| Compound | Case | Method | Remark | Result |
|---|---|---|---|---|
| a bilayer of MoSSe (Se-Mo-S from the bottom) on MoSSe (S-Mo-Se from the bottom) in AbA BcB stacking | sites lettered from the bottom, anions in capitals, doped by two symmetric gates, carriers at 300 K, atoms held fixed, steps are vacuum above minus below, each extrapolated to the plane midway between the outermost atoms | rev-vdW-DF2 | the same calculation in r2SCAN+rVV10 missed its lab check | potential step at an electron density of 3×10¹³ cm⁻² -17.9 mV |
| amorphous SiO2 with 4.1 OH per nm² | bis(ethylbenzene)molybdenum adsorbed on a full inhibitor layer of acetic acid (bound by AcOH + OH* → C2H3O2* + H2O; 3.4 per nm²), less one molecule per cell,, 1.45 nm² cell | HSE06-D3(BJ)//r2SCAN+rVV10 | not checked against measurements; a structure isn't fully relaxed; one patch of a glass that a learned potential made; the slab has a lower form | ΔE_ads for the molecularly adsorbed state (negative = stable) -0.72 eV |